Simulation summary

Task: estimate the RPBE result for Ni2Pt2GeSi3 (Pm) (-1.6% uniaxial strain along [010]) (remark: doubtful: the k-mesh, or the interpolation on it, may be too coarse).
Answer: density of states within about 0.2 eV of the Fermi level 0.307 states/eV per atom

Task: estimate the DFT-PBEsol result for Hf2ZrTaN4 (Cmmm).
Answer: density of states within about 0.2 eV of the Fermi level 0.342 states/eV per atom

Task: estimate the DFT-PBE result for PtBi2 (P31m) (-3% biaxial strain parallel to (0001)) (remark: doubtful).
Answer: density of states within about 0.2 eV of the Fermi level 0.313 states/eV per atom

Q: What does TPSS give for GeH4 (Cmcm)?
A: The density of states within about 0.2 eV of the Fermi level is 0.135 states/eV per atom.

Q: What does DFT-PBE give for PtNi3SiGe3 (Pm) (-1.6% biaxial strain parallel to (001))?
A: The density of states within about 0.2 eV of the Fermi level is 0.335 states/eV per atom.

Q: What does AM05 give for Ba2RuMnBi4 (I-4m2) (remark: doubtful)?
A: The density of states within about 0.2 eV of the Fermi level is 1.119 states/eV per atom.

Task: estimate the PW91 result for ordered Ta0.5Nb0.5N (Pmm2).
Answer: density of states within about 0.2 eV of the Fermi level 0.061 states/eV per atom

Task: estimate the DFT-PBEsol result for ordered Ge0.5Sn0.5C (R3m).
Answer: density of states within about 0.2 eV of the Fermi level 0.089 states/eV per atom

Task: estimate the DFT (LDA) result for TiNbGe2 (Cmmm) (under 5 GPa pressure).
Answer: density of states within about 0.2 eV of the Fermi level 0.530 states/eV per atom and mean Fermi velocity 4.236 10⁵ m/s

Q: What does DFT-PBE give for ZnRuP2 (R3m) (+1.6% biaxial strain parallel to (0001))?
A: The density of states within about 0.2 eV of the Fermi level is 0.779 states/eV per atom and the mean Fermi velocity is 3.432 10⁵ m/s.

Q: What does LAK give for NiAgIn (P3m1)?
A: The density of states within about 0.2 eV of the Fermi level is 0.442 states/eV per atom.

Q: What does DFT (LDA) give for HfTi2N3 (I4/mmm) (+1.5% biaxial strain parallel to (001))?
A: The density of states within about 0.2 eV of the Fermi level is 0.398 states/eV per atom.

Q: What does PBE+rVV10L give for WVS2Se2 (P3m1) ((0001) in-plane biaxial strain of +2%, no out-of-plane cell relaxation)?
A: The density of states within about 0.2 eV of the Fermi level is 0.255 states/eV per atom, the spin polarisation near the Fermi level is -54.92 % and the largest spin moment on one atom is 0.792 μB.

Q: What does DFT-r2SCAN give for IrPt (C2/m)?
A: The density of states within about 0.2 eV of the Fermi level is 1.230 states/eV per atom and the mean Fermi velocity is 3.999 10⁵ m/s.

Task: estimate the DFT (LDA) result for NiCu (Pm-3m) (remark: doubtful).
Answer: density of states within about 0.2 eV of the Fermi level 1.257 states/eV per atom

Q: What does PBE+D3 give for CaIn2Si2 (P4mm) (remark: doubtful)?
A: The density of states within about 0.2 eV of the Fermi level is 0.152 states/eV per atom.

Task: estimate the DFT-r2SCAN result for ScTaC2 (R-3m) (+1.6% biaxial strain in the (0001) plane).
Answer: density of states within about 0.2 eV of the Fermi level 0.130 states/eV per atom, energy relative to the unstrained cell 10.32 meV/atom and mean in-plane stress, positive in tension 8.523 GPa

Task: estimate the DFT-PBE result for Ge9Sn (Imm2) (remark: doubtful).
Answer: density of states within about 0.2 eV of the Fermi level 0.044 states/eV per atom

Q: What does AM05 give for CoNiSnSi (P4mm) (-1% biaxial strain parallel to (001)) (remark: doubtful)?
A: The density of states within about 0.2 eV of the Fermi level is 0.550 states/eV per atom.

Q: What does r²SCAN+rVV10 give for MnP-type PdGe (Pnma) (-0.75% uniaxial strain along [001]) (remark: doubtful: the k-mesh, or the interpolation on it, may be too coarse)?
A: The density of states within about 0.2 eV of the Fermi level is 0.234 states/eV per atom.

Q: What does DFT (LDA) give for Ca2SnSb (Amm2)?
A: The density of states within about 0.2 eV of the Fermi level is 0.551 states/eV per atom and the mean Fermi velocity is 4.859 10⁵ m/s.

Q: What does SCAN give for Li3La (Pm-3m)?
A: The density of states within about 0.2 eV of the Fermi level is 1.324 states/eV per atom, the mean Fermi velocity is 1.322 10⁵ m/s and the energy relative to the Fm-3m structure is 78.16 meV/atom.

Q: What does DFT-r2SCAN give for CdGePAs (R3m) (-3% [0001] uniaxial strain, lateral dimensions fixed)?
A: The density of states within about 0.2 eV of the Fermi level is 0.299 states/eV per atom.

Task: estimate the revPBE result for Co2PI (P-6m2).
Answer: density of states within about 0.2 eV of the Fermi level 0.820 states/eV per atom and mean Fermi velocity 2.852 10⁵ m/s